First-principles data

| formula | system | functional | remark | result |
|---|---|---|---|---|
| reaction Ru(Me-amd)2(CO)2* → Ru(CH3NC(CH3)NCH2)(Me-amd)(CO)2* + H* on Ru(0001) precovered with 23.9 B per nm² | 1.59 nm² cell, Me-amd: N,N'-dimethylacetamidinate | harmonic transition-state theory on rev-vdW-DF2 | this method missed its lab check on clean surfaces' barriers; the surface itself rearranges; the saddle has no imaginary mode on a rigid slab; the search may have missed a lower arrangement of the layer; may be too fast, as any rise to the separated fragments isn't counted | lg(k_fwd/s⁻¹) at 200 °C 4.2; lg(k_fwd/s⁻¹) at 300 °C 5.6; lg(k_fwd/s⁻¹) at 400 °C 6.5 |
| decomposition of adsorbed SiClN(C(CH3)(NCH(CH3)2))(CH(CH3)2) to adsorbed SiN(C(CH3)(NCH(CH3)2))(CH(CH3)2) and an adsorbed chlorine atom on the Co/Si-terminated (110) surface of CoSi2 | - | harmonic transition-state theory on optB88-vdW//rev-vdW-DF2 | the same calculation in rev-vdW-DF2 missed its lab check on barriers; an earlier saddle may be higher; no saddle was found on the path | lg(k_fwd/s⁻¹) at 200 °C 7.5; lg(k_fwd/s⁻¹) at 300 °C 8.7; lg(k_fwd/s⁻¹) at 400 °C 9.5; log10 of the site-normalized backward rate constant in s⁻¹ at unit coverages, 300 °C 4.6 |
| the reaction hfac* → CHC(CF3)O* + CF3CO* on Ir(100) | hfac: hexafluoroacetylacetonate | harmonic transition-state theory on optB88-vdW//rev-vdW-DF2 | the same calculation in rev-vdW-DF2 missed its lab check on barriers | lg(k_fwd/s⁻¹) at 200 °C 7.1; lg(k_fwd/s⁻¹) at 300 °C 8.2; lg(k_fwd/s⁻¹) at 400 °C 8.9; log10 of the site-normalized backward rate constant in s⁻¹ at unit coverages, 300 °C 2.3 |
| reaction RhCp(CO)* → Rh(CO)* + (Cp)* on Rh(211) | - | harmonic transition-state theory on rev-vdW-DF2 | this method missed its lab check on barriers; an adsorbate's ring lies on the surface, and has nearly left its metal; the saddle has no imaginary mode on a rigid slab | lg(k_fwd/s⁻¹) at 200 °C 9.8; lg(k_fwd/s⁻¹) at 300 °C 10.3; lg(k_fwd/s⁻¹) at 400 °C 10.7 |
| surface reaction Al(CH3CH(CH2)CH3)_ads → Al_ads + CH3CH(CH2)CH3_ads on Al/Ru-terminated RuAl(110) | - | harmonic transition-state theory on rev-vdW-DF2 | this method missed its lab check on barriers | lg(k_fwd/s⁻¹) at 200 °C 3.9; lg(k_fwd/s⁻¹) at 300 °C 5.4; lg(k_fwd/s⁻¹) at 400 °C 6.4; log10 of the site-normalized backward rate constant in s⁻¹ at unit coverages, 300 °C 6.4 |
| reaction Mo(NH3)Cp2* → Mo(NH3)(Cp)* + (Cp)* on Mo/N-terminated β-Mo2N(001) | - | harmonic transition-state theory on optB88-vdW//rev-vdW-DF2 | the same calculation in rev-vdW-DF2 missed its lab check on barriers; an adsorbate's ring lies on the surface, and has nearly left its metal; the barrier may be far too high, as the path may not begin at the reactant's lowest pose; no saddle was found on the path | lg(k_fwd/s⁻¹) at 200 °C 9.8; lg(k_fwd/s⁻¹) at 300 °C 10.7; lg(k_fwd/s⁻¹) at 400 °C 11.3 |
| the reaction SiHN(CH3)2* → N(CH3)2* + SiH* on Mo/Si-terminated tetragonal MoSi2(110) | - | harmonic transition-state theory on rev-vdW-DF2 | this method missed its lab check on barriers | lg(k_fwd/s⁻¹) at 200 °C 7.3; lg(k_fwd/s⁻¹) at 300 °C 8.4; lg(k_fwd/s⁻¹) at 400 °C 9.2; log10 of the site-normalized backward rate constant in s⁻¹ at unit coverages, 300 °C 7.3 |
| reaction MoCp(NO)* → Mo(NO)* + (Cp)* on Mo(111) | - | harmonic transition-state theory on rev-vdW-DF2 | this method missed its lab check on barriers | lg(k_fwd/s⁻¹) at 200 °C 7.5; lg(k_fwd/s⁻¹) at 300 °C 8.4; lg(k_fwd/s⁻¹) at 400 °C 9.0 |
| the reaction CHCHCHC* + O* → CCHCHC* + OH* on Pt(111) | - | harmonic transition-state theory on RPBE//rev-vdW-DF2 | - | log10 of the forward rate constant in s⁻¹ at 200 °C, per site at unit coverages -2.3; log10 of the forward rate constant in s⁻¹ at 300 °C, per site at unit coverages 0.3; log10 of the forward rate constant in s⁻¹ at 400 °C, per site at unit coverages 2.2; log10 of the site-normalized backward rate constant in s⁻¹ at unit coverages, 300 °C 0.3 |
| reaction Ti(N(CH3)2)2Cl2* → Ti(CH3NCH2)(N(CH3)2)Cl2* + H* on Al-terminated γ-TiAl(110) precovered with 6.6 H per nm² | slab area 1.37 × 10⁻¹⁴ cm² per cell | harmonic transition-state theory on RPBE//rev-vdW-DF2 | the layer rearranges into a lower form than its reference; the layer has a lower arrangement that the search missed; counts from the reactant's rearranged layer; the top may be too high, as its layer is in a higher form than the reactant's; may be too fast, as any rise to the separated fragments isn't counted | lg(k_fwd/s⁻¹) at 200 °C -3.3; lg(k_fwd/s⁻¹) at 300 °C -0.3; lg(k_fwd/s⁻¹) at 400 °C 1.8 |
| H2* + Cl* → HCl* + H* on Ni/Si-terminated NiSi(111) with a Cl precoverage of 6.9 per nm² | slab area 1.16 × 10⁻¹⁴ cm² per cell | harmonic transition-state theory on optB88-vdW//rev-vdW-DF2 | the same calculation in rev-vdW-DF2 missed its lab check on clean surfaces' barriers; the layer rearranges into a higher form than its reference, and a lower one may exist | log10 of the forward rate constant in s⁻¹ at 200 °C, per site at unit coverages -0.4; log10 of the forward rate constant in s⁻¹ at 300 °C, per site at unit coverages 1.3; log10 of the forward rate constant in s⁻¹ at 400 °C, per site at unit coverages 2.5; log10 of the site-normalized backward rate constant in s⁻¹ at unit coverages, 300 °C 8.1 |
| the reaction CH2CCHC* → CHCCHC* + H* on Si-terminated HfSi(210) (axes b < c < a) | - | harmonic transition-state theory on r²SCAN+rVV10//rev-vdW-DF2 | the same calculation in rev-vdW-DF2 missed its lab check on barriers | lg(k_fwd/s⁻¹) at 200 °C -1.0; lg(k_fwd/s⁻¹) at 300 °C 1.5; lg(k_fwd/s⁻¹) at 400 °C 3.2; log10 of the site-normalized backward rate constant in s⁻¹ at unit coverages, 300 °C 6.6 |
| the reaction Ni(CH3CH(CH2)CH3)(tmeda)Cl* → Ni(CH3C(CH2)CH3)(tmeda)Cl* + H* on Al-terminated Ni2Al3(10-11) | tmeda: tetramethylethylenediamine | harmonic transition-state theory on RPBE//rev-vdW-DF2 | further bonds break past the saddle | lg(k_fwd/s⁻¹) at 200 °C 3.7; lg(k_fwd/s⁻¹) at 300 °C 5.4; lg(k_fwd/s⁻¹) at 400 °C 6.6 |
| CHCC* dissociation into CHC* and C* on the Hf/N-terminated HfN(100) surface | - | harmonic transition-state theory on rev-vdW-DF2 | this method missed its lab check on barriers; the barrier may be too low, as DFT didn't follow the whole path; a much lower path may exist | lg(k_fwd/s⁻¹) at 200 °C -8.0; lg(k_fwd/s⁻¹) at 300 °C -4.4; lg(k_fwd/s⁻¹) at 400 °C -1.8; log10 of the site-normalized backward rate constant in s⁻¹ at unit coverages, 300 °C 4.8 |
| reaction Al(acac)Cl2* → AlCl2* + acac* on Al/Cu-terminated η2-CuAl(001) (axes b < c < a) | acac: acetylacetonate | harmonic transition-state theory on optB88-vdW//rev-vdW-DF2 | the same calculation in rev-vdW-DF2 missed its lab check on barriers; the saddle has no imaginary mode on a rigid slab; the barrier may be too low, as DFT didn't follow the whole path | lg(k_fwd/s⁻¹) at 200 °C -3.0; lg(k_fwd/s⁻¹) at 300 °C -0.2; lg(k_fwd/s⁻¹) at 400 °C 1.9; log10 of the site-normalized backward rate constant in s⁻¹ at unit coverages, 300 °C 6.4; log10 γ at 300 °C, γ = reaction probability per gas-surface collision 0.0 |
| splitting of Al(CH2CHCH2)I2* into AlI2* and CH2CHCH2* on the NiAl(100) surface with aluminum as the outermost layer | - | harmonic transition-state theory on r²SCAN+rVV10//rev-vdW-DF2 | the same calculation in rev-vdW-DF2 missed its lab check on barriers | lg(k_fwd/s⁻¹) at 200 °C 8.1; lg(k_fwd/s⁻¹) at 300 °C 8.9; lg(k_fwd/s⁻¹) at 400 °C 9.4; log10 γ at 300 °C, γ = reaction probability per gas-surface collision 0.0 |